Simulation summary

r²SCAN predicts that the (21-31) face of Pd4Al3Si (R3, rhombohedral) has a surface energy of 1.45 J/m2.
r2SCAN+rVV10 predicts that the (110) face of In32AsP31 (P-43m, cubic) has a surface energy of 0.84 J/m2.
r²SCAN predicts that the (230) face of Mg2InAsN4 (Pmn2_1, orthorhombic) has a surface energy of 1.52 J/m2.
r2SCAN+rVV10 predicts that the (100) surface of YScO3 (Pnma) has a surface energy of 1.63 J/m2.
r²SCAN predicts that the (10-11) face of Sr2Mg2Ga15 (R-3m, rhombohedral) (remark: perhaps lowered by a distortion) has a surface energy of 0.55 J/m2.
r2SCAN+rVV10 predicts that the (40-1) face of Ta5W (C2/m, monoclinic) has a surface energy of 3.22 J/m2.
r²SCAN predicts that the (011) surface of Ca7Mn(O2)8 (P1) has a surface energy of 0.75 J/m2.
r²SCAN predicts that the (116) face of NdNi2Ge2 (I4/mmm, tetragonal) (non-spin-polarized) has a surface energy of 1.34 J/m2.
r²SCAN gives the (111) face of ZrTa11Si24 (C2, monoclinic) a surface energy of 2.03 J/m2.
r²SCAN gives the (210) face of YPt2Zn9 (I4_1/amd, tetragonal) a surface energy of 1.15 J/m2.
r2SCAN+rVV10 gives the (010) face of MgCd2S3 (Cmc2_1, orthorhombic) a surface energy of 0.60 J/m2.
GGA-PBEsol predicts that the (101) face of ZrWSi (Pnma, orthorhombic) has a surface energy of 2.52 J/m2.